| Crystal | Space group | Theory | Result |
|---|---|---|---|
| tetragonal TiMnPt$_{2}$ | P4/mmm | r²SCAN | EFG V$_{zz}$ (Ti) 0.47 ×10²¹ V/m²; quadrupole asymmetry parameter for titanium 0.00; abs(C$_{Q}$) for Ti 2.79 MHz; highest nuclear quadrupole resonance frequency of titanium 0.598 MHz; EFG V$_{zz}$ (Mn) -0.18 ×10²¹ V/m²; quadrupole asymmetry parameter for manganese 0.00 |
| Sn4As2P | I-42m | r²SCAN+rVV10 | EFG V$_{zz}$ (Sn) -4.21 ×10²¹ V/m²; quadrupole asymmetry parameter for tin 0.35; EFG V$_{zz}$ (As) 5.25 ×10²¹ V/m²; quadrupole asymmetry parameter for arsenic 0.00; abs(C$_{Q}$) for As 39.5 MHz; highest nuclear quadrupole resonance frequency of arsenic 19.8 MHz |
| tetragonal SrNiPdP$_{2}$ | I-4m2 | r²SCAN | EFG V$_{zz}$ (Sr) -0.92 ×10²¹ V/m²; quadrupole asymmetry parameter for strontium 0.00; abs(C$_{Q}$) for Sr 6.79 MHz; highest nuclear quadrupole resonance frequency of strontium 1.13 MHz; EFG V$_{zz}$ (Ni) 1.24 ×10²¹ V/m²; quadrupole asymmetry parameter for nickel 0.00 |
| La6BiSb2Se3 | C2/m | r²SCAN+rVV10 | EFG V$_{zz}$ (Bi) 3.25 ×10²¹ V/m²; quadrupole asymmetry parameter for bismuth 0.19; abs(C$_{Q}$) for Bi 33.2 MHz; highest nuclear quadrupole resonance frequency of bismuth 5.51 MHz; EFG V$_{zz}$ (Sb) 1.77 ×10²¹ V/m²; quadrupole asymmetry parameter for antimony 0.11 |
| MgPd6P | R-3 | r²SCAN | EFG V$_{zz}$ (Mg) 0.50 ×10²¹ V/m²; quadrupole asymmetry parameter for magnesium 0.00; abs(C$_{Q}$) for Mg 2.42 MHz; highest nuclear quadrupole resonance frequency of magnesium 0.726 MHz; EFG V$_{zz}$ (P) -1.00 ×10²¹ V/m²; quadrupole asymmetry parameter for phosphorus 0.00 |
| orthorhombic Er$_{2}$Ni$_{2}$Al | Immm | r²SCAN | EFG V$_{zz}$ (Ni) 4.97 ×10²¹ V/m²; quadrupole asymmetry parameter for nickel 0.05; abs(C$_{Q}$) for Ni 19.5 MHz; highest nuclear quadrupole resonance frequency of nickel 9.75 MHz; EFG V$_{zz}$ (Al) 2.13 ×10²¹ V/m²; quadrupole asymmetry parameter for aluminum 0.60 |
| orthorhombic Mn$_{3}$Ru | Immm | r²SCAN | EFG V$_{zz}$ (Ru) 2.40 ×10²¹ V/m²; quadrupole asymmetry parameter for ruthenium 0.13; abs(C$_{Q}$) for Ru 26.7 MHz; highest nuclear quadrupole resonance frequency of ruthenium 7.97 MHz |
| triclinic C$_{18}$H$_{26}$K$_{2}$N$_{2}$O$_{4}$S$_{4}$ | P-1 | r²SCAN+rVV10 | EFG V$_{zz}$ (K) 1.52 ×10²¹ V/m²; quadrupole asymmetry parameter for potassium 0.17; abs(C$_{Q}$) for K 2.22 MHz; highest nuclear quadrupole resonance frequency of potassium 1.12 MHz; EFG V$_{zz}$ (N) -8.60 ×10²¹ V/m²; quadrupole asymmetry parameter for nitrogen 0.01 |
| SrLaCuSe3 | Pnma | r²SCAN+rVV10 | EFG V$_{zz}$ (Sr) -2.46 ×10²¹ V/m²; quadrupole asymmetry parameter for strontium 0.40; abs(C$_{Q}$) for Sr 18.1 MHz; highest nuclear quadrupole resonance frequency of strontium 2.98 MHz; EFG V$_{zz}$ (La) 6.37 ×10²¹ V/m²; quadrupole asymmetry parameter for lanthanum 0.25 |
| tetragonal Sc$_{4}$ZrN$_{4}$ | I4/m | r²SCAN | EFG V$_{zz}$ (Sc) 1.25 ×10²¹ V/m²; quadrupole asymmetry parameter for scandium 0.71; abs(C$_{Q}$) for Sc 6.63 MHz; highest nuclear quadrupole resonance frequency of scandium 1.35 MHz; EFG V$_{zz}$ (Zr) 19.1 ×10²¹ V/m²; quadrupole asymmetry parameter for zirconium 0.00 |
| orthorhombic Zr$_{2}$RhPd | Pmc2$_{1}$ | r²SCAN | EFG V$_{zz}$ (Rh) 4.13 ×10²¹ V/m²; quadrupole asymmetry parameter for rhodium 0.17; EFG V$_{zz}$ (Pd) 6.86 ×10²¹ V/m²; quadrupole asymmetry parameter for palladium 0.13; abs(C$_{Q}$) for Pd 109 MHz; highest nuclear quadrupole resonance frequency of palladium 32.7 MHz |
| monoclinic Na$_{3}$CeY$_{2}$S$_{6}$ | C2/m | r²SCAN | EFG V$_{zz}$ (Y) 1.45 ×10²¹ V/m²; quadrupole asymmetry parameter for yttrium 0.09 |